{"compound": "a 6-layer stack of WS2 in AbA CaC BcB CaC AbA BcB stacking", "system": "sites lettered from the bottom, anions in capitals", "method": "optB86b-vdW", "remark": "not checked against measurements", "spacing between the facing atomic planes of layers 1 and 2 (from the bottom) [Å]": 3.067, "spacing between the facing atomic planes of layers 2 and 3 (from the bottom) [Å]": 3.065, "spacing between the facing atomic planes of layers 3 and 4 (from the bottom) [Å]": 3.065, "spacing between the facing atomic planes of layers 4 and 5 (from the bottom) [Å]": 3.065, "spacing between the facing atomic planes of layers 5 and 6 (from the bottom) [Å]": 3.067}
{"compound": "4 layers of GaSe stacked AbbA CaaC AbbA BccB (anion sites in capitals)", "system": "anion positions in capital letters, lowest atomic plane first", "method": "rev-vdW-DF2", "remark": "not checked against measurements; sensitive to the choice of valence shells", "spacing between the facing atomic planes of layers 1 and 2 (from the bottom) [Å]": 3.213, "spacing between the facing atomic planes of layers 2 and 3 (from the bottom) [Å]": 3.210, "spacing between the facing atomic planes of layers 3 and 4 (from the bottom) [Å]": 3.212}